DFT results

r²SCAN predicts that a delta-yttrium(III) sulfide(001) slab (P2₁/m) (terminated by S over Y, from the bulk band edges) has an E_vac − E_VBM of 5.5 eV.
HSE gives the (100) surface plane of lithium hydrogen sulfate (LiHSO₄) (P2₁/c) (terminated by H over O and S, from the bulk band edges) an E_vac − E_VBM of 8.3 eV.
HSE gives an Y₃GaS₆(110) slab (Cmc2₁) (terminated by S over Y, from the bulk band edges) an E_vac − E_VBM of 6.3 eV.
r²SCAN gives an A-type yttria(101̄1) slab (P3̄m1) (terminated by a half-occupied layer of O over Y, from the bulk band edges) an E_vac − E_VBM of 6.2 eV.